Simulation summary

Task: estimate the r2SCAN+rVV10 with HSE06 band edges result for a V_S center in CsSmSiS4 (P2_12_12_1, #19) (crystallographic site 4a located at 0.11, 0.25, 0.85).
Answer: full width at half maximum of the emission band at 300 K for electron capture at charge +1 0.57 eV

Q: What does r2SCAN with HSE06 band edges give for a Co_Zn center in ZnInGaO4 (R3m, #160)?
A: The PL band width W(300 K) for hole capture by the 0 state is 0.55 eV.

Task: estimate the r2SCAN+rVV10 with HSE06 band edges result for an O_As center in Ba3Al3As5 (R-3c, #167) (18e (0.63, 0, 0.25)).
Answer: PL band width W(300 K) for hole capture by the -1 state 0.42 eV

Q: What does r2SCAN with HSE06 band edges give for K on Ba's site in BaZrF6 (Cmme) (remark: further charges may be stable)?
A: The full width at half maximum of the emission band at 300 K for electron capture at charge 0 is 1.07 eV.

Q: What does HSE06 hybrid DFT give for a Fe_Si center in BaSi4O9 (P-6c2, #188) (crystallographic site 2c: x/a = 1/3, y/b = 2/3, z/c = 0)?
A: The PL band width W(300 K) for hole capture by the -2 state is 0.82 eV.

Task: estimate the r2SCAN with HSE06 band edges result for Li vacancy in Li8PbO6 (R-3) (site 18f at 0.02 0.37 0.88) (remark: further charges may be stable).
Answer: full width at half maximum of the emission band at 300 K for electron capture at charge 0 0.70 eV

Task: estimate the r2SCAN with HSE06 band edges result for a N_O center in wadsleyite (Mg2SiO4) (Imma, #74) (8h site at (0, 0.01, 0.26)).
Answer: full width at half maximum of the emission band at 300 K for electron capture at charge 0 0.79 eV

Q: What does r2SCAN with HSE06 band edges give for Cd vacancy in CdZn4Se4S (Imm2) (remark: further charges may be stable)?
A: The full width at half maximum of the emission band at 300 K for electron capture at charge -1 is 0.36 eV.

Task: estimate the r2SCAN+rVV10 with HSE06 band edges result for a F_Te center in BaAl2Te4 (P4/nbm, #125).
Answer: PL band width W(300 K) for hole capture by the 0 state 0.54 eV

Task: estimate the r2SCAN with HSE06 band edges result for a F_O center in fergusonite LuNbO4 (C2/c, #15) (8f site, fractional coordinates 0.17, 0.29, 0.66) (remark: further charges may be stable).
Answer: PL band width W(300 K) for hole capture by the 0 state 0.64 eV

Q: What does r2SCAN+rVV10 with HSE06 band edges give for an O_Sb center in chalcopyrite ZnSiSb2 (remark: further charges may be stable)?
A: The PL band width W(300 K) for hole capture by the 0 state is 0.31 eV.

Task: estimate the r2SCAN with HSE06 band edges result for a F_O center in Zr3TiO8 (I-42m, #121) (on the 8i (0.21, 0.21, 0.16) site) (remark: further charges may be stable).
Answer: PL band width W(300 K) for hole capture by the 0 state 0.63 eV